Calculated properties

Compound & Symmetry & System & Method & Remark & Result \\
\hline
reactant complex of the gas-phase abstraction Ru(chd)(CO)3 + O → Ru(cyclo[CH2CHCHCHCHCH])(CO)3 + OH & - & triplet; chd: 1,3-cyclohexadiene & ωB97X-D3(BJ) & - & entropy with respect to the infinitely separated reactants (298 K, 1 bar) -96.1 J/(mol K); Ru···O separation in the additional bonding contact between the reactants 1.86 Å; Ru-O Mayer bond order (extra bond between the reactants) 1.19; Hirshfeld charge of the first reactant fragment 0.29 e; fragment spin population of reactant 1 1.00 \\
elementary step AlI$_{3}$* → AlI$_{2}$* + I* on the Al termination of Al$_{3}$Ta(110) at 8.6 nm⁻² Cl precoverage & - & cell cross-section 1.4 nm^2 & harmonic transition-state theory on optB88-vdW//rev-vdW-DF2 & the same calculation in rev-vdW-DF2 missed its lab check on clean surfaces' barriers; the layer has a lower arrangement that the search missed; the surface itself rearranges; counts from the reactant's rearranged layer; may include a further rebuilding of the surface; may be too fast, as any rise to the separated fragments isn't counted & log10 of the reactive uptake coefficient at 300 °C, excluding site blocking by the layer -7.4 \\
the reaction Rh(EtCp)(chd)* → Rh(EtCp)* + chd* on Rh(111) precovered with 1.3 (EtCp) per nm² & - & 1.57 nm² cell, chd: 1,3-cyclohexadiene & harmonic transition-state theory on r2SCAN+rVV10//rev-vdW-DF2 & the same calculation in rev-vdW-DF2 missed its lab check on clean surfaces' barriers; a lower path may have been missed; only an estimate, as no saddle converged; the slab's lower magnetic state isn't used; may be too fast, as any rise to the separated fragments isn't counted & log10 of the forward rate constant in s⁻¹ at 200 °C -16.0; log10 of the forward rate constant in s⁻¹ at 300 °C -10.9; log10 of the forward rate constant in s⁻¹ at 400 °C -7.3; log10 of the reactive uptake coefficient at 300 °C, excluding site blocking by the layer -14.8 \\
octafluorocyclobutane adsorbed on Si(100)-(2×1), with one NH2 and one H on each dimer, and every NH2 on the same side of the row & - & coverage 0.85 per nm², intact & r2SCAN+rVV10 & - & minimum nonbonded F(ads)···H(surf) distance 2.37 Å \\
monoclinic HfO$_{2}$ & #14 & S–Cu complex ($\mathrm{S_{O}}$–$\mathrm{Cu_{i}}$), charge +2, spin 1/2, on the O site with 3 Hf at a mean 2.08 Å, about C1 symmetry, nucleus: O with 3 Hf at 2.08 to 2.10 Å, 4.67 Å from the atom with the most spin & r2SCAN on HSE06 geometries & - & ¹⁷O quadrupolar coupling constant C$_{Q}$ -1.05 MHz; atomic spin population (Voronoi partitioning) 0.020 electrons \\
perovskite BaZrO$_{3}$ with 1 Bi and 1 K co-substituted on the Ba site in 8 formula units & - & min-energy config. found, stress = 0, SG Pm, axes a$_{pc}$ ≤ b$_{pc}$ ≤ c$_{pc}$ & r2SCAN+rVV10 & not checked against measurements; includes local shifts around the defects & site-averaged Zr polar displacement δ$_{a}$ 0.000 Å; average Zr polar off-centering along b 0.044 Å; mean polar off-centring of zirconium along the c axis 0.062 Å \\
OH-terminated amorphous SiO$_{2}$ (4.1 OH nm⁻²) & - & surface O atom (bonded to Si, and to Ge of the adsorbate; 0.3 Å below the adsorbate-free surface's top heavy atom; one of 2 alike) beside the adsorbed product of the step O-H* + O-GeI3* → (O)2GeI2* + HI (earlier: GeI4 binds at O-H and loses I as HI), surface coverage 0.69 nm⁻² & r2SCAN ΔSCF on r2SCAN+rVV10 geometries & its lab check passed, but had no case like this; one small patch, and a learned potential made the glass; the surface is metastable, as it has a lower form; the product may have lower forms & E$_{B}$(O 1s) (adsorbate-free surface E$_{vac}$ = 0, calibrated to one experimental line) 537.85 eV; E$_{B}$(O 1s) − E$_{B}$(substrate O 1s) -0.35 eV; O 1s CLS in the initial-state approximation, relative to the substrate peak 0.21 eV; ΔBE_final(O 1s) vs. substrate peak -0.56 eV \\
diamond (C) & - & B–N complex ($\mathrm{B_{C}}$–$\mathrm{N_{C}}$), charge -1, spin 1/2, about Cs symmetry, nucleus: C with 4 C at 1.53 to 1.55 Å, 2.36 Å from the atom with the most spin, mean of 2 alike & HSE06 hybrid DFT & - & ¹³C isotropic hyperfine parameter a$_{iso}$ 36.9 MHz; ¹³C anisotropic hyperfine parameter b (A∥ = a + 2b) 2.63 MHz; atomic spin population (Voronoi partitioning) 0.028 electrons; s-orbital spin population in the atom's PAW sphere 0.005 electrons; p-orbital spin population in the atom's PAW sphere 0.012 electrons \\
Al2SiO5 on GaN(0001) & - & N atom (bonded to 1 Ge at 1.80 Å and 3 Ga at 2.00 to 2.08 Å; bonded to the added Ge; 1.5 Å into the GaN from the interface at the Ga face (0001) of GaN) at a Ga dangling bond (backed by three N) with Ge in place of the Ga (charge +2; 1.3 Å into the GaN from the interface at the Ga face (0001) of GaN) in a stack & HSE06 ΔSCF & atoms' shifts narrowly missed their lab check; one small model of the interface & change in the same atom's N 1s binding energy on introducing the defect 1.95 eV \\
O-vacancy defect near the SiO$_{2}$/Si$_{0.5}$Ge$_{0.5}$(001) interface, Si$_{0.5}$Ge$_{0.5}$ strain-free & - & 0.1 Å into the Si0.5Ge0.5 from interface 1, total charge 0, reaction: Si-Si + H2 → Si-H + H-Si & r2SCAN + transition-state theory with a kT/h prefactor & one path at one site in one model; the reactants have a lower arrangement; not checked against measurements & log10(k$_{f}$/s⁻¹) with zero-point energy correction at 125 °C -4.5; log10(k$_{f}$/s⁻¹) with zero-point energy correction at 400 °C 2.9 \\
cubic BN (F-43m) with C at 1.56% of the B positions and a dopant density of 1.3 × 10²¹ /cm³ & - & periodic dopant array, charge state q = 0, cell fixed to the undoped r2SCAN lattice, local symmetry 3m, no SOC & LAK on r2SCAN geometries & not checked against measurements & mean energy of the minority-spin C p level in the conduction band (above the valence band edge) 5.62 eV; bottom of the minority-spin C p level in the conduction band (above the valence band edge) 5.47 eV; top of the minority-spin C p level in the conduction band (above the valence band edge) 5.76 eV; filling of the minority-spin C p level in the conduction band 0.0 %; share on C of the minority-spin C p level in the conduction band 38 % \\
bare monoclinic ZrO2(-111) & - & C atom (in CH3S; bonded to 3 H and S) of reacted MeSH (split into CH3S (on Zr) and H (on O)), coverage 0.75 per nm² & PBEsol ΔSCF on r2SCAN+rVV10 geometries & its lab check passed, but had no case like this; other products may be lower & E$_{B}$(C 1s) (adsorbate-free surface E$_{vac}$ = 0, calibrated to one experimental line) 290.04 eV \\
t-HfO$_{2}$:Lu (P42/nmc) with 6.25% Lu on the cation sublattice and 1.56% charge-compensating V_O on the O sublattice & - & film constrained in plane to the (001) net of the polar phase, biaxially strained by +2%, own lowest-energy orientation, alloy modeled by one Hf$_{30}$Lu$_{2}$O$_{63}$ SQS & r2SCAN+rVV10 & the tetragonal cell is distorted, and is tetragonal only on average & effective coordination of Lu atoms 7.2; average first-shell bond length of Lu 2.293 Å; effective coordination of Hf atoms 6.2; average first-shell bond length of Hf 2.117 Å; effective coordination of O atoms 3.2; average first-shell bond length of O 2.125 Å \\
tetragonal TiSrO$_{3}$ & #140 & vanadium incorporated on the Ti sublattice, charge 0, spin 1/2, about C1 symmetry, nucleus: O with 2 Ti at 1.90 to 2.00 Å and 2 Sr at 2.69 to 2.72 Å, 4.29 Å from the atom with the most spin, mean of 2 alike & r2SCAN on HSE06 geometries & some of the distortion may be the host's own & ¹⁷O quadrupolar coupling constant C$_{Q}$ -0.94 MHz; atomic spin population (Voronoi partitioning) 0.003 electrons \\
gaseous Ag(C10H10F7O2)(PEt3) (C10H10F7O2 has SMILES CC(C)(C)C(=O)C=C([O-])C(F)(F)C(F)(F)C(F)(F)F) & - & from the crystal with space group Pbcn, 8 formula units per primitive cell & rev-vdW-DF2 & - & lowest normal-mode frequency (harmonic) 8 1/cm \\
aqueous conversion of [MoO(C3H2O4)(OH)(H2O)2] (distorted octahedral, doublet, ligand bound by 2 carboxyl O) to [MoO(C3H3O4)(OH)2(H2O)2] (octahedral, doublet, ligand bound by 1 carboxyl O, protonated at carboxyl O) & - & balanced by liquid water; ligand, in any protonation state: malonate & ωB97M-V/SMD//B3LYP-D4 with no outer waters & not checked against measurements & standard free energy change ΔG° at 25 °C 12.2 kJ mol⁻¹ \\
GaN & - & B–In complex ($\mathrm{B_{Ga}}$–$\mathrm{In_{Ga}}$), charge +1, spin 1/2, about C1 symmetry, nucleus: Ga with 4 N at 1.93 to 1.95 Å, 1.93 Å from the atom with the most spin, the lower in isotropic coupling's size of 2 such & r2SCAN on HSE06 geometries & - & C$_{Q}$(⁶⁹Ga) 12.1 MHz; atomic spin population (Voronoi partitioning) -0.006 electrons \\
Al$_{2}$Cu & #140 & cleavage along the (110) plane, C16 type, interplanar gap 1.35 Å at the cut, outermost layers holding 1 and 2 Al atoms per cell on the two faces & PBEsol on rescaled r2SCAN geometries & not checked against measurements & work of cleavage into two relaxed (1×1) surfaces 2.62 J m⁻²; rigid W$_{sep}$ (both faces together, unrelaxed) 2.70 J m⁻²; rigid-block cohesive strength estimated at the separation of maximum traction in r2SCAN 16.9 GPa \\
a single Fe adatom at a close-packed step of Pt(100) & - & - & RPBE & the same calculation in r2SCAN+rVV10 missed its lab check on barriers & activation energy for adatom hopping on the upper terrace 1.091 eV; E$_{d}$ for hopping along the lower side of the step edge 0.750 eV; energy barrier for an adatom at the upper step edge to hop down to the lower terrace 1.081 eV; ES barrier for descent by hopping, E$_{saddle}$(step) − E$_{saddle}$(terrace) 0.128 eV; step-edge exchange barrier for downward transport, referenced to the adatom at the upper edge 0.585 eV; Schwoebel barrier for exchange at the step edge (descent saddle less terrace saddle) -0.368 eV \\
unsupported (111) nanosheet comprising 6 cationic layers of orthorhombic Pca21-HfO$_{2}$ & - & polar axis c, with 1 × (OH⁻ added on the positive face and H⁺ added on the negative face), doped with 1 La for Hf and 1 interstitial H per 45 Å² cell, dopants in the outermost cation layer at the polarization's negative face & LDA on r2SCAN+rVV10 geometries & not checked against measurements; sensitive to the arrangement of H & doping-induced shift of the vacuum level at the positive polar face relative to that at the negative polar face 0.93 eV \\
otherwise clean Si$_{0.5}$Ge$_{0.5}$(001)-(2×1) coherently strained to Si (−2.0% strain) & - & reaction SiCl2* → SiCl* + Cl* (decomposition of an adsorbed fragment; the group's Cl moves to a surface Si atom that is two bonds from its site) bridging the two atoms of one dimer (Si and Si), periodic surface cell, 2.36 nm² & rev-vdW-DF2//r2SCAN+rVV10 & not checked against measurements; one random arrangement of the alloy & reaction energy to the product, at the best site found -0.13 eV \\
TaSi$_{2}$ & #180 & Rh incorporated on the Si sublattice ($\mathrm{Rh_{Si}}$) & r2SCAN meta-GGA & not checked against measurements & heat of solution of rhodium (references: bulk Rh and bulk Si) 0.68 eV \\
lone Ir ad-atom on Al(111) & - & allowing chemical reaction with the surface & r2SCAN+rVV10 & this method missed its lab check; it reacts with the surface, and a lower structure may well be missing & energy gain on adsorption of an isolated atom, E(slab) + E(free atom) − E(adatom/slab) 8.54 eV \\
gaseous Ge(hmds) & - & name: (bis(trimethylsilyl)amido)germanium & binary-encounter-Bethe (BEB) theory on Hartree-Fock orbitals with an ωB97M-V threshold & this method missed its lab check & maximum of the total ionization cross section σ$_{ion}$(E) for electron collisions 29.1 Å² \\
the reaction Co(CO)4* → Co(CO)3* + CO* on Co/Si-terminated CoSi(100) precovered with 12.8 H per nm² & - & 1.17 nm² cell & rev-vdW-DF2 & this method missed its lab check on clean surfaces' barriers; the layer rearranges into a higher form than its reference, and a lower one may exist; it may split as it lands; further bonds break past the saddle & activation energy from the adsorbed reactant 0.32 eV \\
Al$_{8}$SbAs$_{7}$ & #216 & C incorporated on the Sb sublattice ($\mathrm{C_{Sb}}$), ordered alloy, elemental reference states for all atomic chemical potentials & r2SCAN with HSE06 band edges & not checked against measurements & E$_{form}$ (E$_{F}$ at midgap) 0.76 eV; defect charge state q (E$_{F}$ at midgap) -1 e \\
h-BN & - & Be–vacancy complex ($\mathrm{Be_{B}}$–$\mathrm{V_{B}}$), at the measured lattice, charge -1, spin 1/2, about C1 symmetry, nucleus: B with 3 N at 1.39 to 1.44 Å, 1.41 Å from the atom with the most spin & r2SCAN on HSE06 geometries & in a test radical the isotropic part was over 25% off the all-electron value & ¹¹B Fermi contact term A$_{iso}$ -17.9 MHz; dipolar hyperfine coupling T of ¹¹B (A∥ = a$_{iso}$ + 2T) 5.57 MHz \\
the second transition state in the aqueous cleavage of the Zn-O bond of Zn(OH)(H2O)2-OSn(OH)3 (a cluster model of an oxide of In, Ga, Zn or Sn, such as IGZO or ITO) by HF & - & 3 further explicit waters, etchant at 1 mol/L, a path on which the metal first binds the new group; at this point: Zn-O breaks & ωB97M-V/SMD//B3LYP-D4 & - & Wiberg bond index (WBI) for the Zn-O bond to the departing group 0.04 \\
CdMg$_{3}$Te$_{4}$ & #215 & Cu incorporated on the Cd sublattice ($\mathrm{Cu_{Cd}}$), atomically ordered alloy & HSE06 hybrid DFT & this method missed its lab check & q$_{min}$ (lowest stable charge state) -1 e \\
OH-terminated amorphous Ta$_{2}$O$_{5}$ (4.7 OH nm⁻²) & - & C atom (in C6H18N3Ti; bonded to 3 H and N; one of 6 alike) of the adsorbed product of the step O-H* + Ti(NMe2)4 → O-Ti(NMe2)3* + HNMe2, surface coverage 0.79 nm⁻² & r2SCAN ΔSCF on r2SCAN+rVV10 geometries & not checked against measurements; one small patch, and a learned potential made the glass; the surface is metastable, as it has a lower form; the product may have lower forms & C 1s BE shift, ref. C bonded to 3 H and N in gaseous Ti(NMe2)4, averaged over 8 such atoms -0.80 eV; initial-state part of the C 1s shift (relative to C bonded to 3 H and N in gaseous Ti(NMe2)4, a mean over 8 such atoms) 0.16 eV; final-state (screening) part of the C 1s shift (relative to C bonded to 3 H and N in gaseous Ti(NMe2)4, a mean over 8 such atoms) -0.96 eV \\
formation of CHOH* and O* from HCOOH* on the Ru(0001) slab with Cp preadsorbed at a surface density of 1.3 nm⁻² & - & cell cross-section 1.59 nm^2 & RPBE//rev-vdW-DF2 & the clean surface's cell may differ in width & change in apparent activation energy relative to the clean surface, both measured from the gas phase 0.18 eV \\
Ir & #225 & random substitution of iridium by arsenic, concentration of 12.0 per 100 host sites, no thermal vibrations, isotropic average & LDA + Kubo-Greenwood on PBEsol geometries & spin-orbit coupling, which is left out, would probably raise it & ρ$_{0}$ 51.7 μΩ cm; residual resistivity per unit defect concentration 4.3 μΩ cm per % of sites \\